{"formula": "auricupride (AuCu3)", "case": "Ni substitutional on Au (Ni_Au), 1 in 8", "xc": "r2SCAN+rVV10", "density of states N(E) averaged over approximately EF ± 0.4 eV [states/eV per atom]": 0.283}
{"formula": "Sr2Ir3O8", "sg": "C2/m", "case": "S substitutional on O (S_O) (site 3 of 3), 1 in 16", "xc": "vdW-DF-cx", "density of states N(E) averaged over approximately EF ± 0.4 eV [states/eV per atom]": 0.509, "total magnetic moment per cell [Bohr magnetons]": 0.006, "highest spin moment of any atom [Bohr magnetons]": 0.002}
{"formula": "Sr2Rh4ZnSn3", "sg": "P-4m2", "xc": "WC", "density of states N(E) averaged over approximately EF ± 0.4 eV [states/eV per atom]": 0.486}
{"formula": "Pd9AgBi2", "sg": "P4/mmm", "xc": "HSE12", "density of states N(E) averaged over approximately EF ± 0.4 eV [states/eV per atom]": 0.299}
{"formula": "Sr2MnFeO6", "sg": "P4/mmm", "case": "neutral missing O atom (v_O) (next to 1 Fe and 1 Mn), 40-atom cell", "xc": "r2SCAN+rVV10", "density of states N(E) averaged over approximately EF ± 0.4 eV [states/eV per atom]": 0.082, "spin polarization P close to the Fermi level [%]": 59.48, "total magnetic moment per cell [Bohr magnetons]": 29.97, "highest spin moment of any atom [Bohr magnetons]": 3.683}
{"formula": "In3Sn", "sg": "P4/mmm", "xc": "DFT (LDA)", "remark": "doubtful", "density of states N(E) averaged over approximately EF ± 0.4 eV [states/eV per atom]": 0.451}
{"formula": "SnIn2Te4", "sg": "C2/m", "xc": "r2SCAN+rVV10", "density of states N(E) averaged over approximately EF ± 0.4 eV [states/eV per atom]": 0.266}
{"formula": "TiAgZnIn", "sg": "P4mm", "case": "Cd substitutional on In (Cd_In), 1 in 8", "xc": "DFT-HSE06", "density of states N(E) averaged over approximately EF ± 0.4 eV [states/eV per atom]": 0.436}
{"formula": "Sr2RuPt3Ge4", "sg": "P-4m2", "xc": "DFT-PBEsol", "remark": "doubtful: it relaxed to a cell whose proportions differ from the given one's by over 8%", "density of states N(E) averaged over approximately EF ± 0.4 eV [states/eV per atom]": 0.428}
{"formula": "A15 Cr", "case": "substitutional Zr atom (Zr_Cr) (12-fold site), 1 in 32", "xc": "DFT-r2SCAN", "density of states N(E) averaged over approximately EF ± 0.4 eV [states/eV per atom]": 0.809}
{"formula": "MgPd5Te", "sg": "P4/mmm", "case": "neutral missing Mg atom (v_Mg), 28-atom cell", "xc": "r2SCAN+SOC", "density of states N(E) averaged over approximately EF ± 0.4 eV [states/eV per atom]": 0.373}
{"formula": "SnSbAs2", "sg": "R3m", "case": "Cd substitutional on Sb (Cd_Sb), 1 in 7", "xc": "r2SCAN+rVV10+SOC", "remark": "doubtful: the average over energy may be far from the value at the Fermi level itself, and can even change the other way", "density of states N(E) averaged over approximately EF ± 0.4 eV [states/eV per atom]": 0.361}
{"formula": "Ba3MgY3Se8", "sg": "R-3m", "case": "Te substitutional on Se (Te_Se) (6-fold site), 1 in 16", "xc": "DFT-r2SCAN", "density of states N(E) averaged over approximately EF ± 0.4 eV [states/eV per atom]": 0.216}
{"formula": "SrAl3Si", "sg": "I4mm", "case": "neutral missing Si atom (v_Si), 45-atom cell", "xc": "DFT-HSE06", "density of states N(E) averaged over approximately EF ± 0.4 eV [states/eV per atom]": 0.290}
{"formula": "Pt7Ni", "sg": "Fm-3m", "case": "Fe substitutional on Ni (Fe_Ni), 1 in 4", "xc": "DFT-r2SCAN", "density of states N(E) averaged over approximately EF ± 0.4 eV [states/eV per atom]": 1.141, "spin polarization P close to the Fermi level [%]": -24.88, "total magnetic moment per cell [Bohr magnetons]": 13.56, "highest spin moment of any atom [Bohr magnetons]": 3.600}
{"formula": "RuNiSi", "sg": "P3m1", "case": "Pt substitutional on Ru (Pt_Ru) (next to 5 Ni, 3 Ru and 6 Si), 16.7% Pt", "xc": "AM05", "density of states N(E) averaged over approximately EF ± 0.4 eV [states/eV per atom]": 0.602}
{"formula": "Ta2CoNi5Al4", "sg": "I4/mmm", "xc": "TM", "remark": "doubtful: the average over energy may be far from the value at the Fermi level itself, and can even change the other way", "density of states N(E) averaged over approximately EF ± 0.4 eV [states/eV per atom]": 0.695}
{"formula": "Ti3Nb2C4", "sg": "C2/m", "case": "B substitutional on C (B_C) (next to 1 Nb and 5 Ti), 1 in 12", "xc": "HISS", "density of states N(E) averaged over approximately EF ± 0.4 eV [states/eV per atom]": 0.257}
{"formula": "Sc4BiSb2", "sg": "I-42d", "case": "neutral missing Sc atom (v_Sc), 28-atom cell", "xc": "SOGGA", "density of states N(E) averaged over approximately EF ± 0.4 eV [states/eV per atom]": 0.894}
{"formula": "La8As5S3", "sg": "R-3m", "case": "neutral La self-interstitial (La_i), 32-atom cell", "xc": "r2SCAN+D3(BJ)-ATM+SOC", "density of states N(E) averaged over approximately EF ± 0.4 eV [states/eV per atom]": 0.402}
{"formula": "Hf6RhSn2", "sg": "P-62m", "xc": "DFT-HSE06", "density of states N(E) averaged over approximately EF ± 0.4 eV [states/eV per atom]": 0.592}
{"formula": "Hf2TaAlC3", "sg": "R3m", "xc": "WC", "density of states N(E) averaged over approximately EF ± 0.4 eV [states/eV per atom]": 0.362}
{"formula": "IrIn5", "sg": "Pmma", "case": "neutral missing In atom (v_In) (site 1 of 4), 24-atom cell", "xc": "r2SCAN+SOC", "density of states N(E) averaged over approximately EF ± 0.4 eV [states/eV per atom]": 0.431}
{"formula": "Fe5CoGe6", "sg": "P2/m", "case": "neutral missing Ge atom (v_Ge) (next to 2 Co and 4 Fe), 24-atom cell", "xc": "DFT-PBEsol", "density of states N(E) averaged over approximately EF ± 0.4 eV [states/eV per atom]": 0.807, "spin polarization P close to the Fermi level [%]": -51.13, "total magnetic moment per cell [Bohr magnetons]": 14.59, "highest spin moment of any atom [Bohr magnetons]": 1.618}
{"formula": "Hf5Ge3", "sg": "P63/mcm", "xc": "DFT-HSE06", "density of states N(E) averaged over approximately EF ± 0.4 eV [states/eV per atom]": 0.368}
{"formula": "ThIr2Ge2", "sg": "Cmme", "case": "In substituting for Ge (5-fold site), 1 in 12", "xc": "DFT-r2SCAN", "density of states N(E) averaged over approximately EF ± 0.4 eV [states/eV per atom]": 0.471}
{"formula": "La2Pd4InAl", "sg": "P-3m1", "xc": "DFT-HSE06", "density of states N(E) averaged over approximately EF ± 0.4 eV [states/eV per atom]": 0.396}
{"formula": "MoN", "sg": "P63/mmc", "case": "Lu substituting for Mo (site 1 of 2), 1 in 16", "xc": "DFT-PBEsol", "density of states N(E) averaged over approximately EF ± 0.4 eV [states/eV per atom]": 0.402}
{"formula": "Ta3Mo2", "sg": "R-3m", "case": "vanadium substitutional on Ta (next to 7 Mo and 7 Ta), 1 in 21", "xc": "DFT-HSE06", "density of states N(E) averaged over approximately EF ± 0.4 eV [states/eV per atom]": 0.637}
{"formula": "Sr2TiGaO6", "sg": "Fm-3m", "case": "neutral O self-interstitial (O_i), 30-atom cell", "xc": "DFT-r2SCAN", "remark": "doubtful: the average over energy may be far from the value at the Fermi level itself, and can even change the other way", "density of states N(E) averaged over approximately EF ± 0.4 eV [states/eV per atom]": 0.356}
{"formula": "HfTiInAl", "sg": "I4/mmm", "xc": "HISS", "density of states N(E) averaged over approximately EF ± 0.4 eV [states/eV per atom]": 0.413, "Hill shear modulus [GPa]": 78.12, "Young's modulus E in the Hill approximation [GPa]": 190.7, "highest Γ-point phonon frequency of the simulation cell [cm⁻¹]": 334.1, "Poisson's ratio (Hill)": 0.221, "longitudinal sound velocity vl (polycrystalline) [km s⁻¹]": 5.173}
{"formula": "TiTaNb2N4", "sg": "P4mm", "case": "neutral Nb-on-Ti antisite (Nb_Ti), 32-atom cell", "xc": "DFT-PBEsol", "density of states N(E) averaged over approximately EF ± 0.4 eV [states/eV per atom]": 0.426}